We ran r2SCAN+rVV10 on CaNH (space group I4mm) and found that its density is 2.64 g/cm³, its energy above competing phases is 46 meV/atom and its cohesive energy is 4.05 eV/atom.
When CaZn(SCN)4 (space group #1) is calculated with r²SCAN, the density is 1.72 g/cm³ and the cohesive energy is 4.86 eV/atom.
We ran r²SCAN on PtB (platinum monoboride) (space group #194) and found that its density is 15.54 g/cm³, its energy above competing phases is 280 meV/atom, its cohesive energy is 5.87 eV/atom and its states at Fermi level is 0.43 per eV per atom. Experimentally, it has a density of 17.253 g/cm³ (X-ray).
When CsRbCl2 (space group Fm-3m) is calculated with r2SCAN+rVV10, the density is 3.77 g/cm³, the energy above competing phases is 13 meV/atom and the cohesive energy is 3.36 eV/atom.
We ran r²SCAN on YOBr (yttrium oxybromide) (space group #129) and found that its density is 4.85 g/cm³, its energy above competing phases is -91 meV/atom and its cohesive energy is 6.00 eV/atom.
When ThSbTe (space group P4/nmm) is calculated with r2SCAN+rVV10, the density is 8.90 g/cm³, the energy above competing phases is -48 meV/atom, the cohesive energy is 5.07 eV/atom and the states at Fermi level is 0.41 per eV per atom.
When MgTi3N4 (space group #65) is calculated with r²SCAN, the density is 4.84 g/cm³, the energy above competing phases is -2 meV/atom and the states at Fermi level is 0.30 per eV per atom.
We ran r2SCAN+rVV10 on Cs2InGaBr6 (space group Fm-3m) and found that its density is 4.50 g/cm³, its energy above competing phases is 70 meV/atom and its cohesive energy is 2.97 eV/atom.
When Na3LiTi2O6 (space group C2/m) is calculated with r²SCAN, the density is 3.58 g/cm³ and the cohesive energy is 5.32 eV/atom.
We ran r2SCAN+rVV10 on CsZr2Te6 (space group #71) and found that its density is 5.99 g/cm³, its cohesive energy is 4.07 eV/atom and its states at Fermi level is 0.14 per eV per atom.
We ran r2SCAN+D4 on HgTeF6 (space group #146) and found that its density is 6.25 g/cm³ and its energy above competing phases is 94 meV/atom.
We ran r²SCAN on TiReTc2 (space group #139) and found that its density is 12.22 g/cm³, its energy above competing phases is 30 meV/atom, its cohesive energy is 6.51 eV/atom and its states at Fermi level is 0.72 per eV per atom.
We ran r2SCAN+rVV10 on Ta3RhH (space group #131) and found that its density is 15.31 g/cm³, its energy above competing phases is 77 meV/atom, its cohesive energy is 6.84 eV/atom and its states at Fermi level is 0.57 per eV per atom.
We ran r2SCAN+D4 on NbBr2F2 (space group #71) and found that its density is 4.38 g/cm³ and its energy above competing phases is -17 meV/atom.
When anti-Ruddlesden–Popper Ba4As2O (space group #139) is calculated with r2SCAN+rVV10, the density is 5.23 g/cm³ and the cohesive energy is 4.36 eV/atom.
When Cu2ThTe3 (space group #63) is calculated with r2SCAN+rVV10, the density is 8.17 g/cm³ and the cohesive energy is 4.32 eV/atom.
When ScMoC2 (space group #194) is calculated with r²SCAN, the density is 6.18 g/cm³, the energy above competing phases is 6 meV/atom, the cohesive energy is 6.68 eV/atom and the states at Fermi level is 0.70 per eV per atom.
When NaCaIBr2 (space group #2) is calculated with r2SCAN+rVV10, the density is 3.52 g/cm³, the energy above competing phases is 17 meV/atom and the cohesive energy is 3.50 eV/atom.
We ran r²SCAN on Li2Tl2SiS4 (space group #21) and found that its density is 4.76 g/cm³, its energy above competing phases is 44 meV/atom and its cohesive energy is 3.59 eV/atom.
We ran r²SCAN on SrPt2Ga2 (space group #139) and found that its density is 10.21 g/cm³, its energy above competing phases is 35 meV/atom, its cohesive energy is 4.67 eV/atom and its states at Fermi level is 0.47 per eV per atom.
When Au3TlPbSb2 (space group #166) is calculated with r²SCAN, the density is 11.06 g/cm³, the energy above competing phases is 62 meV/atom, the cohesive energy is 2.93 eV/atom and the states at Fermi level is 0.37 per eV per atom.
We ran r²SCAN on Rb2KLuF6 (space group #14) and found that its density is 4.28 g/cm³, its energy above competing phases is -5 meV/atom and its cohesive energy is 4.76 eV/atom.
We ran r²SCAN on kesterite Cu2ZnSiTe4 and found that its density is 5.71 g/cm³, its energy above competing phases is 6 meV/atom and its cohesive energy is 3.11 eV/atom. As measured, Cu2ZnSiTe4 (tetragonal) has a density of 5.795 g/cm³ (from X-ray cell).
When Heusler Li2CaSn is calculated with r²SCAN, the density is 3.46 g/cm³, the energy above competing phases is -53 meV/atom, the cohesive energy is 2.70 eV/atom and the states at Fermi level is 0.02 per eV per atom.
When HfS2 (hafnium disulfide) (space group #205) is calculated with r2SCAN+rVV10, the density is 6.57 g/cm³, the energy above competing phases is 260 meV/atom and the cohesive energy is 5.83 eV/atom. Measurements on HfS2 (P-3m1) find a density of 6.03 g/cm³.
We ran r²SCAN on RaPd2Cd2 (space group #139) and found that its density is 8.93 g/cm³, its energy above competing phases is 21 meV/atom, its cohesive energy is 2.82 eV/atom and its states at Fermi level is 0.36 per eV per atom.
When BaB2S4 (space group I422) is calculated with r2SCAN+rVV10, the density is 3.22 g/cm³ and the cohesive energy is 5.01 eV/atom.
We ran r2SCAN+rVV10 on Na2TiBr6 (space group P-31m) and found that its density is 3.81 g/cm³, its energy above competing phases is 60 meV/atom and its cohesive energy is 3.27 eV/atom.
When Li3NiCu2Al3 (space group #189) is calculated with PBE, the density is 3.86 g/cm³, the energy above competing phases is 79 meV/atom, the cohesive energy is 3.23 eV/atom and the states at Fermi level is 0.38 per eV per atom.
We ran r²SCAN on LaPdSb (space group F-43m) and found that its density is 7.66 g/cm³, its energy above competing phases is 23 meV/atom and its cohesive energy is 4.77 eV/atom.
When Hf5Ge3C (space group #193) is calculated with r2SCAN+rVV10, the density is 12.28 g/cm³, the energy above competing phases is -25 meV/atom, the cohesive energy is 6.82 eV/atom and the states at Fermi level is 0.51 per eV per atom.
We ran r2SCAN+rVV10 on MnAs4 (space group P21/c) and found that its density is 5.55 g/cm³, its cohesive energy is 3.29 eV/atom and its states at Fermi level is 0.284 per eV per atom.